Simulation summary

Al1 Ca1 Cl4 F2 In1 (C2); DFT-PBEsol; volume 24.1 Å³/atom
C3 Ga4 (R-3m), with the lattice vectors of Al4C3; hybrid DFT (HSE06); calculated band gap 1.61 eV
Mg1 Pb1 S1 Se1 (C2/m); DFT (r2SCAN); electron effective mass 0.32 m_e
As1 Ca2 P1 S6 (R3), (0001) in-plane biaxial strain of -0.5%; HSE06+D3; calculated smallest direct gap 3.558 eV; energy relative to the unstrained cell 0.415 meV/atom; mean in-plane stress, positive in tension -0.434 GPa
Mg3Hg2Se5 (I-4m2); DFT-PBEsol; elastic constant C13 43.24 GPa; elastic constant C33 56.16 GPa; elastic constant C44 21.67 GPa; Poisson's ratio (Hill average) 0.364; longitudinal speed of sound in a polycrystal 3.584 km/s; transverse speed of sound in a polycrystal 1.656 km/s
Al1 Ge1 Mn2 (I4mm), +2% strain applied along the [110] axis; AM05; mean Fermi velocity 1.975 10⁵ m/s; energy relative to the unstrained cell 3.942 meV/atom; uniaxial stress, positive in tension 4.990 GPa
O2 P2 S3 Sr2 (C2/m); DFT-PBEsol (remark: doubtful); mean electronic relative permittivity 11.15; long-wavelength refractive index (mean over directions) 3.338
F6 Ni1 Rh1 (R-3), (0001) in-plane biaxial strain of -2.4%; DFT-PBEsol; magnetic moment 0.37 μB/atom
Hg7 S3 Se1 Te3 (R3m); Stillinger-Weber (force field); shear modulus (Hill average) 16.23 GPa; Young's modulus (Hill average) 43.99 GPa; elastic constant C11 70.50 GPa; elastic constant C12 39.08 GPa; elastic constant C13 38.58 GPa; elastic constant C33 82.47 GPa
CaGe3S4 (Pm), -2.4% biaxial strain in the (010) plane; hybrid DFT (HSE06); calculated smallest direct gap 0.937 eV
Ge3 Nb4 Ni4 Si1 (I4mm), +1.5% strain applied along the [110] axis; DFT (r2SCAN); density of states within about 0.4 eV of the Fermi level 0.700 states/eV per atom; energy relative to the unstrained cell 1.863 meV/atom; uniaxial stress, positive in tension 2.673 GPa
C6 Si5 V1 (P3m1); hybrid DFT (HSE06); magnetic moment 0.08 μB/atom
Ca2 O3 Sc1 (Immm); MS1; formation energy -2.96 eV/atom
Al1 Rh2 Ti1 (I4/mmm); HSEsol+SOC; volume 13.6 Å³/atom
HfZrCl4 (Pm); optB88-vdW; energy of mixing from ZrCl2 and HfCl2 in the R3m structure -0.231 meV/atom
S4 Ti1 Zr1 (Imma); DFT (r2SCAN); mean distance from Zr to its 6 nearest neighbours 2.557 Å
Au3 P1 Se4 (I-42m); SevenNet-0 (machine-learned potential); volume 25.3 Å³/atom
Hg4 S1 Se3 (Amm2), uniaxial strain ∥ [010]: -4.5%, transverse dimensions constant; DFT-PBEsol (remark: without LO-TO splitting); highest zone-center phonon 257 cm-1
Cu2 O4 Si1 Zn1 (I-4); hybrid DFT (HSE06); volume 11.3 Å³/atom
Ge4 Ni2 Pd1 (R-3m), (0001) in-plane biaxial strain of +3%; DFT (r2SCAN); lowest optical phonon at the zone centre (negative if imaginary) 61.06 cm⁻¹
Ta4As5P3 (P1); PET-OMAD-S (machine-learned potential); shear modulus (Hill average) 93.16 GPa; Young's modulus (Hill average) 230.3 GPa; highest zone-centre vibration of the computed cell 352.2 cm⁻¹; energy of mixing from TaAs2 and TaP2 in the C2/m structure 15.12 meV/atom; Poisson's ratio (Hill average) 0.236; longitudinal speed of sound in a polycrystal 5.253 km/s
Ag1 S2 Sc1 (P3m1); PET-MAD-S 1.6 (machine-learned potential); elastic constant C44 7.37 GPa; Poisson's ratio (Hill average) 0.384; longitudinal speed of sound in a polycrystal 4.687 km/s; transverse speed of sound in a polycrystal 2.034 km/s; elastic Debye temperature 248.0 K
Hf2SnNbO8 (Cmm2); hybrid DFT (HSE06); formation energy -2.81 eV/atom
Al2 As2 In1 N1 (P3m1); vdW-DF3-opt2; lowest optical phonon at the zone centre (negative if imaginary) 52.85 cm⁻¹